First-principles data

compound & space group & case & functional & remark & result \\
\hline
titanium nitride & Fm$\bar{3}$m, cubic & [11$\bar{2}$]-oriented open step on the titanium-terminated (111) face, unreconstructed single-layer step, (375) vicinal, 7.4 Å terraces, lowest-energy PBEsol edge termination at midway chemical potentials, least-coordinated atom Ti with 3 neighbours, 1 excess N per period relative to bulk and terraces & LDA on rescaled PBEsol geometries & the same calculation in r2SCAN+rVV10 missed its lab check; the unreconstructed terrace may be unstable against steps & E$_{step}$ per period (μ halfway between the pure-element limits) -964 meV; formation energy per unit length of step edge (chemical potentials centered between the pure-element bounds) -188.3 meV/Å; E$_{step}$ per period (Ti-rich, μ_Ti = μ of pure Ti) 1214 meV; E$_{step}$ per period (N-rich, μ_N = μ of pure N) -3143 meV \\
Ni & Fm-3m & open step along [11-2] on the (111) surface, unreconstructed, one layer high, from the vicinal (465) surface with terraces 12.2 Å wide & PBEsol & the same calculation in r2SCAN+rVV10 missed its lab check & energy to form one repeat length of step edge 854 meV; step line energy 201.5 meV/Å \\
iridium & Fm$\bar{3}$m, cubic & [001] step on the (110) surface, obtained from the unreconstructed stepped (650) surface with single-layer steps and 14.9 Å terraces & r2SCAN+rVV10 on rescaled PBEsol geometries & this method missed its lab check; not converged with the slab's thickness or the k-mesh & energy to form one repeat length of step edge 304 meV; step line energy 79.0 meV/Å \\